First-principles data

According to r2SCAN, Al₂S₃ (#12) has an effective mass of holes at 6° to the c-axis of 0.55 mₑ, a hole effective mass at 6° from the normal to the bc plane of 2.5 mₑ and a b-axis hole effective mass of 6.6 mₑ.
At the r2SCAN level, NaCu(SO₄)F (#15) shows a hole mass along an axis tilted 7° from [101] of 8.7 mₑ, a b-axis hole effective mass of 20 mₑ and a hole mass along an axis tilted 6° from [10−1] of 38 mₑ.